In(NMe2)3 adsorbed on hydroxylated bixbyite In2O3(111), with 3.4 bridging OH per nm², coverage 0.56 per nm², reacted: InC6H19N3 (with H from the surface, on In and O) / ωB97M-V//r2SCAN+rVV10 (remark: not checked against measurements; counts from the monomer, though the vapour can be largely dimers; other products may be lower) / reaction energy for chemisorption from the gas, with reaction at the surface (negative = exothermic) -3.30 eV
SiH3(NMe2) adsorbed on bare β-Si3N4(0001), coverage 0.67 per nm², reacted: split into SiC2H8N (on N and Si) and H (on Si), 1 Si-H bond opened / RPBE-D3//r2SCAN+rVV10 (remark: not checked against measurements; the surface is metastable, as it has a lower form; other products may be lower) / reaction energy for chemisorption from the gas, with reaction at the surface (negative = exothermic) -4.98 eV